Simulation summary

lone Cl ad-atom on Ti(0001) by PBEsol (remark: the program warned about an electronic state) → nearest-neighbour distance to Ti at the saddle point for the most facile hop 2.45 angstrom, perpendicular height at the transition state for the most favourable hop, referenced to the clean surface's highest atom 1.88 angstrom, magnitude of the Hirshfeld atomic spin population N↑ − N↓ of the adatom at the easiest hop's saddle point 0.02 Bohr magnetons